Within harmonic transition-state theory on optB88-vdW//rev-vdW-DF2, *HCN → *CH + *N on NbSi2(10-12) (Si-terminated) (remark: the same calculation in rev-vdW-DF2 missed its lab check on barriers; the barrier may be far too high, as the path may not begin at the reactant's lowest pose) is found to have a log₁₀ of the forward rate constant kf (s⁻¹) at 200 °C of 4.0, a log₁₀ of the forward rate constant kf (s⁻¹) at 300 °C of 5.7, a log₁₀ of the forward rate constant kf (s⁻¹) at 400 °C of 6.8 and a log10 of the reactive sticking probability at 300 °C of 0.0.